DFT results

β-Si3N4(0001) with 6.0 F and 6.0 NH per nm², band of the Si-F stretch of F bonded to Si (mixed with the motion of the slab's own bonds; 9 modes per cell), 1.5 nm² cell / r2SCAN+rVV10 (remark: such values missed their lab check in r2SCAN+rVV10) / harmonic wave number of the lowest-energy mode in the band 873 cm⁻¹ / harmonic wave number of the uppermost mode in the band 908 cm⁻¹ / harmonic frequency (E ⊥ surface) 908 cm⁻¹ / harmonic IR band position for light polarized parallel to the surface 874 cm⁻¹
α-cristobalite SiO2(101) with 4.9 single silanols per nm², band of the bend of OH bonded to Si (mixed with the Si-O stretch of OH bonded to Si; 3 modes per cell) at the reacting site after the step O-H* + HfBr4 → O-HfBr3* + HBr, 1.6 nm² cell / r2SCAN+rVV10 (remark: such values missed their lab check in r2SCAN+rVV10; the product may have lower forms; less sure, as it couples to atoms that were held) / harmonic wave number of the lowest-energy mode in the band 863 cm⁻¹ / harmonic wave number of the uppermost mode in the band 896 cm⁻¹ / harmonic frequency (E ⊥ surface) 887 cm⁻¹ / harmonic IR band position for light polarized parallel to the surface 873 cm⁻¹